Simulation summary

Q: What does revPBE give for the (100) face of BaSrTiO4 (I4mm, no. 107) (9.8 Å film)?
A: The E_vac − E_VBM is 3.56 eV.

Task: estimate the DFT-PBE result for Sn2Si3GeC4 (P3m1, no. 156).
Answer: ρ_calc 4.941 g cm⁻³, mean NN distance 2.042 angstrom, unit-cell edge length a 3.198 angstrom, c-axis length 16.79 angstrom, mean nearest-neighbour (NN) distance of carbon for a coordination number of 4 2.001 angstrom and mean nearest-neighbour (NN) distance of germanium for a coordination number of 4 3.026 angstrom

Q: What does DFT (LDA) give for the (001) face of tritantalum pentanitride (Ta3N5) (Cmcm, no. 63) (15.4 Å film)?
A: The computed energy gap is 1.06 eV.

Task: estimate the DFT-PBEsol result for Y2Sc2Si3 (P-6m2, no. 187).
Answer: C44 24.95 GPa